First-principles data

formula  case  method  N↑ − N↓ at 0.6 Å separation  N↑ − N↓ at 0.7 Å separation  N↑ − N↓ at 0.8 Å separation  N↑ − N↓ at 0.9 Å separation  N↑ − N↓ at 1 Å separation  N↑ − N↓ at 1.1 Å separation
H + Ne system (two neutral atoms in free space)  for the lowest-energy unrestricted determinant found  scalar-relativistic r²SCAN  1  1  1  1  1  1